{"compound": "Y10CdAg", "space_group": "I4/mmm", "method": "HSE06", "volume per atom [Å³ per atom]": 31.2}
{"compound": "BiLa2SbSc2", "space_group": "I4mm, #107", "system": "(100) surface, 6.8 Å film", "method": "r²SCAN", "mean density of states in a window of roughly ±0.2 eV centred on EF [states/eV per atom]": 1.411}
{"compound": "CdZn5S5Se", "space_group": "Cm", "system": "neutral S vacancy (site 1 of 5), 36-atom cell, from the pure elements", "method": "HSE06", "remark": "doubtful: it includes the strain energy of another functional's geometry", "E_f [eV]": 3.15}
{"compound": "Cd5S2Se3", "space_group": "I-4m2", "system": "(100) surface, 4.2 Å film", "method": "HSE06", "CBM depth below vacuum [eV]": 3.52}
{"compound": "gray antimony (Sb)", "system": "substitutional Hf (Hf_Sb), 1 in 54", "method": "r²SCAN", "substitution energy [eV]": 0.79}
{"compound": "AsIn7Sb6", "space_group": "I-4m2, #119", "system": "Cd substitutional on In (Cd_In) (site 2 of 4), 1 in 14", "method": "r²SCAN", "lattice constant a [Å]": 4.574, "unit cell dimension c [Å]": 45.64, "mean dopant-site bond length (CN = 4) [Å]": 2.806, "ΔV_atom/V_atom [%]": -0.380}
{"compound": "InSbTe2", "space_group": "R3m, #160", "system": "(11-20) surface, 4.3 Å film", "method": "PET-OMat-S (machine-learned potential)", "surface energy γ [J/m²]": 0.15}
{"compound": "Cu2RuW", "space_group": "P4/mmm, #123", "method": "r²SCAN", "mean density of states in a window of roughly ±0.4 eV centred on EF [states/eV per atom]": 0.665, "Voigt–Reuss–Hill shear modulus [GPa]": 74.42, "Young's modulus (Voigt–Reuss–Hill average) [GPa]": 202.4, "elastic stiffness c11 [GPa]": 329.2, "elastic stiffness c12 [GPa]": 259.8, "elastic stiffness c13 [GPa]": 191.1}
{"compound": "Al3CuPd4", "space_group": "P4/mmm, #123", "system": "neutral Pd monovacancy (V_Pd) (8-fold site), 32-atom cell, from the pure elements", "method": "r²SCAN", "E_f [eV]": 1.79}
{"compound": "Hf6NbC7", "space_group": "R-3m", "system": "neutral Hf vacancy (site 1 of 3), 42-atom cell, from the pure elements", "method": "r²SCAN", "E_f [eV]": 8.36}
{"compound": "COZr4", "space_group": "Pnc2, #30", "system": "neutral Zr monovacancy (V_Zr) (next to 1 C and 2 O), 24-atom cell, from the pure elements", "method": "PBEsol", "E_f [eV]": 3.27}
{"compound": "BaScSn", "space_group": "P4/nmm, #129", "method": "MACE-MPA-0 (machine-learned potential)", "volume per atom [Å³ per atom]": 34.8}
{"compound": "AlAs7In7P", "space_group": "Pmm2, #25", "system": "neutral As monovacancy (V_As) (site 2 of 7), 32-atom cell", "method": "PBEsol", "remark": "doubtful", "net magnetic moment of the simulation cell (spin only) [μB]": 0.373, "maximum spin magnetic moment on a single atom [μB]": 0.031}
{"compound": "KScSe2", "space_group": "P-3m1", "system": "(10-10) surface, 13.6 Å film", "method": "HSE06", "surface energy γ [J/m²]": 0.40}
{"compound": "Mo5Ta4Ti", "space_group": "P4/mmm, #123", "method": "PBEsol", "remark": "without LO-TO splitting", "maximum zone-center phonon frequency (no LO-TO splitting) [cm-1]": 272}
{"compound": "TiW2AgAl5", "space_group": "Fmm2", "method": "PBEsol", "volume per atom [Å³ per atom]": 15.4}
{"compound": "AuBiTe", "system": "(001) thin film, about 10 Å thick (on the ordered crystal's own axes), with Sb for the outermost Bi", "method": "HSE06", "calculated electronic band gap [eV]": 0.00}
{"compound": "Mo2N3Nb", "space_group": "P6322, #182", "method": "r²SCAN", "volume per atom [Å³ per atom]": 10.2}
{"compound": "tetragonal tungsten(VI) oxide", "space_group": "P4/ncc, #130", "system": "(101) surface, 6.6 Å film", "method": "LDA", "remark": "doubtful: it includes the strain energy of another functional's geometry", "surface energy γ [J/m²]": 0.80}
{"compound": "Rb3KC4O4", "space_group": "Amm2", "method": "SevenNet-0 (machine-learned potential)", "remark": "doubtful: the cell and its end members may not have kept one structure", "ΔH_mix relative to KCO (I4/mmm) and RbCO (I4/mmm) [meV/atom]": 3.727}
{"compound": "magnesium orthotitanate (Mg2TiO4)", "space_group": "Pbam, #55", "system": "neutral Mg on the Ti site (Mg_Ti), 28-atom cell, from the pure elements", "method": "optPBE-vdW", "remark": "doubtful: it includes the strain energy of another functional's geometry", "E_f [eV]": 6.20}
{"compound": "Bi2O6Zn", "space_group": "P-31m, #162", "system": "neutral O monovacancy (V_O), 27-atom cell, from the pure elements", "method": "r²SCAN+D3(BJ)", "E_f [eV]": 0.77}
{"compound": "CsKMgPb", "space_group": "Ama2, #40", "system": "Ba substitutional on K (Ba_K), 1 in 8", "method": "r²SCAN+SOC", "remark": "doubtful: it includes the strain energy of another functional's geometry", "substitution energy [eV]": -0.26}
{"compound": "CV2", "space_group": "Pbcn, #60", "system": "(001) surface, 5.0 Å film", "method": "r²SCAN+D3(BJ)", "mean density of states in a window of roughly ±0.2 eV centred on EF [states/eV per atom]": 0.623}